transition-state theory on r²SCAN+rVV10 predicts that the reaction O-H* + HfCp(NMe2)3 → O-Hf(NMe2)3* + CpH (HfCp(NMe2)3 = (cyclopentadienyl)tris(dimethylamido)hafnium) on hydroxylated hexagonal La2O3(0001), with 10.0 OH per nm² (1.20 nm² cell, gas at 10 Pa) (remark: this method missed its lab check on sticking probabilities; a lower path may exist; includes a rearrangement of the surface; other bonds change too; the slab has a lower form; the surface has many forms, and lower ones may exist; with estimated vibrations) has a log10 of the prefactor of the reaction from the adsorbed state in s⁻¹ (250 °C) of 13.5 and a log10 of the rate constant of the reaction from the adsorbed state in s⁻¹ (250 °C) of 6.6. transition-state theory on r²SCAN+rVV10 gives the reaction [C3H8N]* + HfCl4 → Cl* + [C3H8N]HfCl3* at a full inhibitor layer of trimethylamine (bound by NMe3 → C3H8N* + ½ H2; 3.2 per nm²) on bare Ru(0001) (1.57 nm² cell, gas at 10 Pa) (remark: not checked against measurements; from a constrained structure, not a true saddle; the top may be a constrained point on the way into the layer; with estimated vibrations) a log10 of the prefactor of the reaction from the adsorbed state in s⁻¹ (250 °C) of 12.4.